Crystal, Symmetry, Method, Average Ge-site bond length (6 nearest neighbors) [angstrom]
Ge4SnSTe2Se2, C2/m, r2SCAN, 2.932
Mo2GeSe6, C2/m, r2SCAN+rVV10, 2.524
HgGeZn2Te4, C2/m, r2SCAN, 2.967
IrGeTe4, P2/m, r2SCAN+rVV10, 2.826
GeSnSTe, P21/m, PBEsol, 2.818
ZnMgGeO4, Cm, r2SCAN, 1.932
Ge5SnSTeSe4, Cm, PBEsol, 2.835